Calculated properties

1. Ir2CuO6 in P4_2/mnm: r2SCAN meta-GGA formation energy -0.8 eV per atom
2. Ga2GeBi in I-42d: r2SCAN+SOC (remark: doubtful: it includes the strain energy of another functional's geometry) formation energy 0.1 eV per atom
3. W2TiVO8 in Imm2: HSE06 hybrid DFT (remark: doubtful: it includes the strain energy of another functional's geometry) formation energy -2.3 eV per atom
4. Sc3Fe2RuSi3 in Amm2: OFR2 (remark: doubtful: it includes the strain energy of another functional's geometry) formation energy -0.7 eV per atom
5. Ti4WRu3 in P4/mmm: DFT (PBEsol) formation energy -0.6 eV per atom
6. Cu2O in Cmcm: MACE-MPA-0 (machine-learned potential) formation energy -0.4 eV per atom [experiment: Cu2O (Pn-3m): formation enthalpy -39.8 kcal/mol (298 K)]
7. BaSnS3 in Pnma: PET-OMat-S (machine-learned potential) formation energy -1.1 eV per atom
8. germanium phosphide in R-3m, 2D form, 1 ML: r2SCAN meta-GGA (remark: doubtful: it includes the strain energy of another functional's geometry) formation energy 0.0 eV per atom